Simulation summary

| formula | space group | case | method | remark | result |
|---|---|---|---|---|---|
| (0001)-oriented Mg₂Sc₃Pd₄ surface | No. 164 | 8.7 Å film | r2SCAN+SOC | - | surface energy 0.99 J/m² |
| (112̄0)-oriented RbCrSe₂ surface | No. 160 | 3.8 Å film | r2SCAN | - | average nearest-neighbor distance ⟨d_NN⟩ 2.694 Å; geometric slab thickness excluding atomic radii 2.902 Å; minimum atomic pair distance r_min 2.427 Å |
| Sr2Pt4Ga3Sn | P-4m2 | neutral Sn-on-Pt antisite (site 3 of 3), 30-atom cell | PBEsol | - | average DOS within approximately ±0.4 eV of the Fermi level 0.430 states/eV per atom |
| wolframite InTaO₄ | - | Pt_{Ta} defect, 25% Pt | HSE06 | - | calculated widest gap in the density of states around E_F 2.304 eV; calculated E_gap (HOMO-LUMO) 1.302 eV; total spin moment per cell 1 μB; largest on-site spin moment 0.350 μB |
| NaBa3Ru2O9 | P-3m1 | neutral C interstitial, 30-atom cell | PBEsol | - | average DOS within approximately ±0.4 eV of the Fermi level 0.481 states/eV per atom |
| (110)-oriented LaScPd₂ surface | No. 123 | 7.2 Å film | r2SCAN | - | electron work function 3.00 eV |
| Ca₃Bi₂Sb | No. 193 | - | MACE-MPA-0 (machine-learned potential) | - | lowest ω_opt(Γ) (< 0 if imaginary) 16.11 cm-1 |
| CuI | P-3m1 | sheet, 3 layers | r2SCAN+D3(BJ) | - | average electron effective mass 0.32 m_0 |
| HfZrCS | R3m | neutral S interstitial, 28-atom cell, from the pure elements | HSE06 | doubtful: it includes the strain energy of another functional's geometry | formation energy 5.77 eV |
| Hf2Ge | I4/mcm | Re substituting for Hf, 1 in 16 | HSE06 | - | average DOS within approximately ±0.4 eV of the Fermi level 0.331 states/eV per atom |
| ZrTi₃Pt₄Si₄ | No. 6 | Ta_{Ti} defect (site 1 of 3), 1 in 6 | PBEsol | - | average DOS within approximately ±0.4 eV of the Fermi level 0.452 states/eV per atom |
| BaGaAlTe₄ | - | (100)-oriented film, about 8 Å thick (on the ordered crystal's own axes), with Se for the outermost Te | PBEsol | - | E_vac − E_VBM 5.51 eV |
| Mg₂Pb₅Se₇ | No. 2 | neutral V_{Se} defect (site 1 of 4), 28-atom cell, from the pure elements | PBEsol | - | formation energy 2.41 eV |
| (100)-oriented CsPbCl₂Br surface | No. 127 | 7.7 Å film | HSE06 | - | average nearest-neighbor distance ⟨d_NN⟩ 2.899 Å; geometric slab thickness excluding atomic radii 6.504 Å; minimum atomic pair distance r_min 2.622 Å |
| La₃TiAlS₇ | No. 173 | - | PBEsol | - | formation energy -1.90 eV/atom |
| (100)-oriented CuTa₂O₆ surface | No. 2 | 10.9 Å film | LDA+U | not the ground state | total magnetic moment per atom 0.11 μB/atom |
| CuZnCr₄S₈ | No. 22 | neutral Cu_{S} defect (next to 3 Cr and 1 Cu), 28-atom cell | HSE06 | - | average DOS within approximately ±0.4 eV of the Fermi level 0.184 states/eV per atom; near-E_F spin polarization 55.72 %; total spin moment per cell 23 μB; largest on-site spin moment 2.919 μB |
| full-Heusler HfNi₂Sn | - | Nb_{Hf} defect, 1 in 8 | MS-B86bl | doubtful: it includes the strain energy of another functional's geometry | ΔE_sub 1.06 eV |
| TiTa₅Pt₂ | No. 115 | - | HSE03 | - | average DOS within approximately ±0.4 eV of the Fermi level 0.666 states/eV per atom |
| NbGaF6 | R-3 | Zr substituting for Nb, 1 in 4 | mBEEF | - | largest on-site spin moment 0.194 μB |
| Sr₂Ti₃O₈ | No. 12 | Sc_{Ti} defect (site 2 of 2), 1 in 6 | RS-DDH | - | calculated widest gap in the density of states around E_F 3.714 eV; calculated E_gap (HOMO-LUMO) 0.536 eV; total spin moment per cell 1 μB; largest on-site spin moment 0.233 μB |
| ordered CdI₀.₂₅Br₁.₇₅ | No. 6 | - | r2SCAN+D3(BJ) | - | average electron effective mass 0.29 m_0 |
| MgAcReO6 | P312 | (11-20) surface, 5.2 Å film | HSEsol | - | calculated E_g 2.81 eV |
| Sc4N2Se3 | C2/m | - | PBEsol | - | average electron effective mass 0.65 m_0 |
| (100)-oriented YTi₂Al₄ surface | No. 139 | 3.4 Å film | HISS | - | electron work function 4.46 eV |
| NaRhSe₂ | No. 166 | neutral Rh_{Se} defect, 28-atom cell, from the pure elements | vdW-DF2 | doubtful: it includes the strain energy of another functional's geometry | formation energy 2.51 eV |
| pyrochlore La₂Zr₂O₇ | - | Ru_{Zr} defect, 1 in 8 | r2SCAN | - | total spin moment per cell 2 μB; largest on-site spin moment 1.382 μB |
| (001)-oriented MoRu₆Al₅ surface | No. 71 | 6.3 Å film | r2SCAN | - | surface energy 2.43 J/m² |
| InGa₂As₃ | No. 25 | Pb_{Ga} defect (site 2 of 3), 1 in 8 | r2SCAN | - | unit-cell parameter a 4.167 Å; cell parameter along the b axis 12.47 Å; unit cell dimension c 5.897 Å; average of the 4 shortest interatomic distances from the doping site 2.747 Å; volumetric strain based on volume per atom 4.032 % |
| Cd₃O₂Cl₂ | No. 14 | - | HSE06 | - | calculated E_g 2.64 eV |
| Pb₂SnSe₃ | No. 12 | - | PET-OMAD-S (machine-learned potential) | - | formation energy -0.50 eV/atom |
| In₃S₄ | No. 141 | vanadium-on-In substitution (6-fold site), 1 in 12 | mBEEF | - | average DOS within approximately ±0.4 eV of the Fermi level 0.309 states/eV per atom; near-E_F spin polarization -7.85 %; total spin moment per cell 2.581 μB; largest on-site spin moment 2.395 μB |